DFT results

Crystal, Space group, System, Functional, Remark, Result
AuAlTeSe, P4mm, at 4 GPa, DFT-PBEsol, -, V/N 20.8 Å3/atom
CrPSiO, "Pmc21, orthorhombic", 90° spiral magnetic order, DFT-PBEsol, -, density of electronic states g(E) within roughly 0.4 eV on either side of the Fermi level 0.405 states/eV per atom; maximum spin magnetic moment on a single atom 3.453 μB
NbPt3, "P21/m, monoclinic", at 5 GPa, DFT-r2SCAN, -, longest Nb bond length in the first coordination shell 2.840 Å; dilatation ΔV/V -1.734 %
AuYO2, "R-3m, rhombohedral", -, DFT-PBEsol, doubtful, harmonic average of the effective mass of holes over crystal directions 0.523 m_e
Co2Ni3Pt5Cu6, "P1, triclinic", "P1 ordering, 62% unlike pairs", BEEF-vdW, -, magnetization M 0.38 μ_B/atom
TiNiAl, P63/mmc, on the lattice of TiPdAl, DFT-r2SCAN, -, density of electronic states g(E) within roughly 0.2 eV on either side of the Fermi level 0.821 states/eV per atom; spin polarisation near the Fermi level -4.62 %; maximum spin magnetic moment on a single atom 0.277 μB
Hf2SnO, "Fdd2, orthorhombic", at 4 GPa, DFT-r2SCAN, -, a-axis length 5.656 Å; lattice constant b 9.529 Å; lattice constant c 10.50 Å; theoretical density 11.54 g/cm^3; average nearest-neighbor distance 2.319 Å; minimum first-shell distance around Sn 3.050 Å
RaVF6, "R-3m, rhombohedral", -, LMBJ, doubtful, me* 7.25 m_e
V7Mo2, "C2/m, monoclinic", at 4 GPa, optB88-vdW, -, density of electronic states g(E) within roughly 0.2 eV on either side of the Fermi level 1.364 states/eV per atom
Cs3RbRhO4, Cm, +3.6% shear strain between [010] and [100], PET-OMat-S (machine-learned potential), -, strain energy 0.633 meV/atom; shear stress component 0.232 GPa
ordered GaTe0.25S0.75, "C2/m, monoclinic", "P1 ordering, 44% unlike pairs", HSE06+D3(BJ), -, calculated band-gap energy 1.88 eV
2H-LiTaS2, -, under uniaxial strain of -1.5% in the [1-100] direction, DFT-r2SCAN, doubtful, me* 0.49 m_e
Nb6WSi, "Pm-3, cubic", -, DFT-HSE06, -, minimum optical phonon frequency ω_min at the Γ point (imaginary modes negative) 123.6 cm-1
Mg2YSbO6, R3, +1.2% shear strain between [0001] and [1-100], TASK, -, calculated band-gap energy 5.43 eV
UNI, "P4/nmm, tetragonal", -, rVV10, -, magnetization M 0.67 μ_B/atom
ordered ZnSn0.5Ge0.5P2, "C2, monoclinic", I-4 ordering, TASK, -, calculated band-gap energy 1.88 eV